First-principles data

At the r2SCAN with semicore states level, an O atom (bonded to 3 In and 1 Zn at 2.00 to 2.22 Å) in amorphous In-Ga-Zn oxide (In:Ga:Zn = 3:2:1) (defect-free, quenched sample 5) (remark: such values missed their lab check; a learned potential made the glass) shows a nuclear quadrupole coupling constant C_Q of ¹⁷O of 1.00 MHz.
According to G0W0@ωB97X-D3(BJ)//ωB97X-D3(BJ), gaseous Ir(SiH3)(CO)2 (name: dicarbonyl(silyl)iridium) (remark: not checked against measurements) has a binding energy of occupied level 13 counted down from the HOMO, degenerate levels counted once of 19.7 eV and a binding energy of occupied level 14 counted down from the HOMO, degenerate levels counted once of 35.1 eV.
According to PBEsol on r2SCAN geometries, an extra Y atom in amorphous ZrB2 (relaxed from the largest voids, mean over sites) (remark: not checked against measurements; a learned potential made the glass; the glass settled further at some sites) has a heat of solution relative to bulk Y of 1.28 eV.
At the HSE06 on r2SCAN+rVV10 geometries level, Pca2₁ ZrO₂ with Y on 6.25% and V on 6.25% of the cation sites (stress-free cell, one SQS of composition Zr₂₈Y₂V₂O₆₄, uniform +P to -P reversal, polar ↔ spacer layers) shows a calculated E_gap (at the transition state) of 3.5 eV.
According to HSE06+rVV10 on r2SCAN+rVV10 geometries, one Ca atom on a free-standing 1H-WSe₂ monolayer with an Se tetravacancy, two adjacent sites vacant in both the top and bottom faces (remark: not checked against measurements; an electronic state is unsure; the highest hop lies on one face, not in the crossing; assumes that the spin changes freely; leaving the opening costs more) has an energy barrier for passing through the monolayer from the landing site of 1.87 eV.
According to PBE0-D3(BJ) on r2SCAN+rVV10 geometries, the reaction Si-O + NH3 → Si-NH2 + H-O of one molecule with one Si-O bond in CaMgSi₂O₆ glass (for one 1.7 Å Si–O bond chosen for its low-energy transition state, attacked Si coordinated by 5 O, leaving O by 2 Si, Si–O–Si angle 126°) (remark: the same calculation in r2SCAN+rVV10 missed its lab check on reaction energies; a learned potential made the glass; other bonds change too; the search is unsure in glasses with a metal) has a ΔE_rxn (vs. free molecule + empty glass, negative = favourable) of -0.13 eV.
According to HSE06, C on Si's site next to interstitial H in 3C-SiC (space group F-43m) (3C polytype, charge 0, spin 1/2, about C3v symmetry, nucleus: H with 1 C at 1.09 Å, part of the defect, 1.65 Å from the atom with the most spin) has a ¹H principal hyperfine coupling constant (smallest in magnitude) of 13.6 MHz, a middle principal ¹H HFC value by magnitude of -43.4 MHz and a largest-magnitude principal value of the ¹H hyperfine tensor of -43.4 MHz.
At the HSE06 level, Li on Mo's site in 2H-MoTe2 (space group P63/mmc) (remark: a charge may not be stable) shows a lowest charge state that is stable of -3 e.
According to HSE06, a hafnium dopant on an aluminum site complexed with a hafnium dopant on an aluminum site in AlN (aluminum nitride) (most favourable atomic arrangement for each defect charge) (remark: the spin is unsure; not checked against measurements) has a minimum principal component of the elastic dipole tensor for q = 0 (positive = expansive) of 15.9 eV, a P_2 (q = 0), elastic dipole tensor eigenvalue with P_1 ≤ P_2 ≤ P_3 (positive for expansion) of 24.2 eV and a largest eigenvalue of the defect force-dipole tensor at charge 0 (positive when the defect expands the lattice) of 31.9 eV.
According to r2SCAN on r2SCAN+rVV10 geometries, a surface Cu atom (bonded to H and 8 Cu, and to Si of the adsorbate; 0.1 Å above the adsorbate-free surface's top heavy atom; one of 2 alike) beside the adsorbed product of the step SiH2Cl2 → SiH2Cl* + Cl* on adsorbate-free Cu (100) facet (adsorbate coverage of 0.99 per nm²) (remark: the product may have lower forms) has a Bader atomic charge q(Cu) in the electronic ground state of 0.06 e and an atoms-in-molecules (AIM) charge on Cu with the core vacancy present and its charge counted of 0.55 e.
At the r2SCAN+rVV10 level, the reaction O-H* + TiCl4 → O-TiCl3* + HCl (first ligand exchange) on GaN(0001) with OH on 75% and H₂O on 25% of the top-layer Ga atoms (surface supercell of 1.05 nm²) (remark: not checked against measurements; other bonds change too; the polar slab has an unscreened field) shows a reactant adsorption energy (negative if bound) of -1.51 eV, an energy of the separated products relative to the separated reactants of -1.03 eV, an energy of reaction from isolated reactants to adsorbed products, before any product desorbs of -1.62 eV and a desorption energy of the gaseous product of 0.59 eV.
At the rev-vdW-DF2 level, the reaction CF* → C* + F* on Ru(0001) precovered with 3.9 C per nm² (1.02 nm² cell) (remark: the layer rearranges into a higher form than its reference, and a lower one may exist; the search may have missed a lower arrangement of the layer) shows a length of the breaking C-F bond in the transition state of 1.87 angstrom, a magnitude of the imaginary frequency at the transition state in the rigid-slab approximation of 221 cm-1, a net Bader charge on the adsorbate in the activated complex of -0.85 e and a ZPE difference between transition state and initial state of -0.04 eV.
At the HSE06 level, interstitial Mo in Mg3CdTe4 (space group P-43m) (an ordered alloy, with the pure elements as reservoirs) (remark: a lower state may be missing; a hybrid suits this metal reservoir poorly; not checked against measurements) shows an energy of defect formation with the Fermi level at the gap centre of 3.23 eV, a stable charge state q at midgap E_F of 1 e, an energy of formation for net charge +3 with the electron chemical potential at the VBM of 0.61 eV, an energy of formation for net charge +2 with the electron chemical potential at the VBM of 0.96 eV, an energy of formation for net charge +1 with the electron chemical potential at the VBM of 1.85 eV and an energy of formation for net charge 0 with the electron chemical potential at the VBM of 4.05 eV.
At the PBEsol on HSE06 geometries level, an aluminum dopant on a gallium site complexed with an iron dopant on a gallium site in β-gallium oxide (space group C2/m) (charge 0, spin 5/2, on the Ga site with 6 O at a mean 2.00 Å and the Ga site with 6 O at a mean 2.00 Å, about C1 symmetry, nucleus: O with 2 Ga at 1.83 Å and 1 Fe at 1.96 Å, 1.96 Å from the atom with the most spin) shows an a_iso(¹⁷O) of -16.8 MHz, an A_dip(¹⁷O) (A∥ = A_iso + 2A_dip) of -1.49 MHz, a ¹⁷O C_Q of 5.39 MHz and a ∫(ρ↑ − ρ↓) dV over the atom's Voronoi cell of 0.146 electrons.
According to HSE06 on r2SCAN geometries, Be-doped Si (Fd-3m, 3.12 at.% substitutional Be, 1.5×10²¹ cm⁻³) (neutral dopants arranged periodically, fixed undoped r2SCAN cell, without spin-orbit interaction) (remark: this method missed its lab check) has a rigid-band optical mass of the undoped host at the same hole density of 0.430 m_e and an unscreened free-carrier plasma energy from rigid emptying of the undoped host's valence bands to the same hole concentration of 3.15 eV.
At the DD-PBE0 on HSE06 geometries level, a silver dopant on a titanium site in rutile titanium dioxide (charge 0, spin 1/2, about D2h symmetry, nucleus: Ti with 6 O at 1.92 to 2.02 Å, 2.97 Å from the atom with the most spin, mean of 2 alike) (remark: not checked against measurements; this charge is never the stable one) shows a ⁴⁷Ti quadrupolar coupling constant of -23.2 MHz.